At the rev-vdW-DF2 level, Rh(acac)2* + H* → Rh(acac)* + Hacac* on Rh(100) (Hacac: acetylacetone (enol), acac: acetylacetonate) (remark: the saddle is only one stage's, and another may be higher; DFT didn't follow the whole path) shows a length of the breaking Rh-O bond in the transition state of 2.15 angstrom, a length of the forming O-H bond in the transition state of 1.35 angstrom, a magnitude of the TS imaginary frequency with the slab atoms held fixed of 1164 cm⁻¹, a net charge on the adsorbate at the saddle point (Bader partitioning) of -0.66 e and a zero-point energy correction to the forward activation energy of -0.07 eV.